DFT results

single gas-phase pair of neutral Sc and La atoms, lowest state found, E(AB) − E(A) − E(B) by scalar-relativistic CCSD(T) (remark: not checked against measurements) -> E_int at R = 2 Å 1.667 eV, E_int at R = 2.2 Å -0.224 eV, E_int at R = 2.4 Å -0.707 eV
an isolated pair of neutral Mn and Tc atoms, lowest electronic state found, relative to the separate atoms by scalar-relativistic PBE0 (remark: not checked against measurements) -> E_int at R = 2 Å -0.415 eV
single gas-phase pair of neutral F and W atoms, lowest state found, E(AB) − E(A) − E(B) by scalar-relativistic MP2 (remark: not checked against measurements) -> E_int at R = 0.2 Å 10376.2 eV, E_int at R = 0.3 Å 4110.9 eV, E_int at R = 0.35 Å 2725.9 eV, E_int at R = 0.4 Å 1872.8 eV, E_int at R = 0.45 Å 1328.5 eV, E_int at R = 0.5 Å 963.2 eV
single gas-phase pair of neutral H and V atoms, lowest state found, E(AB) − E(A) − E(B) by scalar-relativistic LDA (remark: not checked against measurements) -> E_int at R = 0.05 Å 4680.1 eV, E_int at R = 0.07 Å 2980.2 eV, E_int at R = 0.1 Å 1774.9 eV, E_int at R = 0.125 Å 1257.3 eV, E_int at R = 0.15 Å 938.8 eV, E_int at R = 0.2 Å 576.7 eV
single gas-phase pair of neutral Tc and I atoms, lowest state found, E(AB) − E(A) − E(B) by scalar-relativistic Hartree-Fock (remark: not checked against measurements) -> E_int at R = 0.35 Å 8726.4 eV, E_int at R = 0.4 Å 6015.8 eV, E_int at R = 0.45 Å 4342.9 eV, E_int at R = 0.5 Å 3237.3 eV, E_int at R = 0.6 Å 1861.3 eV, E_int at R = 0.7 Å 1079.1 eV
single gas-phase pair of neutral Sc and Zr atoms, lowest state found, E(AB) − E(A) − E(B) by scalar-relativistic PBE0 (remark: not checked against measurements) -> E_int at R = 2 Å -0.960 eV, E_int at R = 2.2 Å -1.430 eV
single gas-phase pair of neutral S and Sc atoms, lowest state found, E(AB) − E(A) − E(B) by scalar-relativistic LDA (remark: not checked against measurements) -> E_int at R = 0.45 Å 1010.7 eV, E_int at R = 0.5 Å 758.8 eV, E_int at R = 0.6 Å 457.4 eV, E_int at R = 0.7 Å 295.5 eV, E_int at R = 0.8 Å 188.9 eV, E_int at R = 0.9 Å 116.4 eV
single gas-phase pair of neutral N and Hg atoms, lowest state found, E(AB) − E(A) − E(B) by scalar-relativistic CCSD(T) (remark: not checked against measurements) -> E_int at R = 0.2 Å 8790.5 eV, E_int at R = 0.25 Å 5452.7 eV, E_int at R = 0.3 Å 3555.4 eV, E_int at R = 0.35 Å 2391.3 eV, E_int at R = 0.4 Å 1668.8 eV, E_int at R = 0.45 Å 1202.3 eV
an isolated pair of neutral Zn and Zr atoms, lowest electronic state found, relative to the separate atoms by scalar-relativistic Hartree-Fock (remark: not checked against measurements) -> E_int at R = 0.3 Å 7748.0 eV, E_int at R = 0.35 Å 5207.2 eV, E_int at R = 0.4 Å 3629.9 eV, E_int at R = 0.45 Å 2581.8 eV, E_int at R = 0.5 Å 1893.1 eV, E_int at R = 0.6 Å 1048.8 eV
an isolated pair of neutral Ti atoms, lowest electronic state found, relative to the separate atoms by scalar-relativistic Hartree-Fock (remark: not checked against measurements) -> E_int at R = 1.1 Å 47.78 eV, E_int at R = 1.2 Å 31.95 eV, E_int at R = 1.3 Å 21.34 eV, E_int at R = 1.4 Å 14.61 eV, E_int at R = 1.5 Å 10.58 eV, E_int at R = 1.6 Å 8.033 eV
single gas-phase pair of neutral Kr and In atoms, lowest state found, E(AB) − E(A) − E(B) by scalar-relativistic ωB97M-V (remark: not checked against measurements) -> E_int at R = 1.3 Å 63.96 eV, E_int at R = 1.4 Å 44.40 eV, E_int at R = 1.5 Å 31.04 eV, E_int at R = 1.6 Å 21.80 eV, E_int at R = 1.8 Å 10.89 eV, E_int at R = 2 Å 5.529 eV
single gas-phase pair of neutral He and N atoms, lowest state found, E(AB) − E(A) − E(B) by scalar-relativistic LDA (remark: not checked against measurements) -> E_int at R = 0.6 Å 20.65 eV, E_int at R = 0.7 Å 11.20 eV, E_int at R = 0.8 Å 6.674 eV, E_int at R = 0.9 Å 4.512 eV, E_int at R = 1 Å 3.476 eV, E_int at R = 1.1 Å 2.978 eV